Simulation summary

LAK on r2SCAN geometries run on amorphous InGaZnO4, O atom (bonded to 2 In and 1 Ga; 2.74 Å from the defect) at an O vacancy (charge +2; the missing O was bonded to 2 Ga and 1 Zn; nearest metals Zn at 1.6 Å, Ga at 2.3 Å, Ga at 2.3 Å, Ga at 2.6 Å and Ga at 3.2 Å) (remark: such values missed their lab check; a learned potential made the glass) finished: oxygen-17 quadrupolar coupling C_Q = 3.61 MHz
HSE06 ΔSCF on r2SCAN+rVV10 geometries run on hydroxylated α-cristobalite SiO2(101) (single silanols, 4.9 OH/nm²), O atom (in C3H7O2Si; bonded to C and Si) of the adsorbed product of the step O-SiMe2(NMe2)* + HCOOH → O-SiMe2(O2CH)* + HNMe2 (earlier: SiMe2(NMe2)2 binds at O-H and loses NMe2 as HNMe2), coverage 0.61 × 10¹⁴ cm⁻² (remark: not checked against measurements; the product may have lower forms) finished: O 1s CLS vs. C-bonded O in gas-phase HCOOH = 0.66 eV